DFT results

1. GaZrS3 in P3m1: r2SCAN+rVV10 total magnetic moment per atom 0.00 μB/atom
2. hexagonal TaBiSe2 in P-6m2: DFT-r2SCAN total magnetic moment per atom 0.00 μB/atom
3. tetragonal Mo5Ge3 in I4/mcm: DFT-PBE total magnetic moment per atom 0.00 μB/atom
4. monoclinic PdGeS3 in C2/m: r2SCAN+rVV10 total magnetic moment per atom 0.00 μB/atom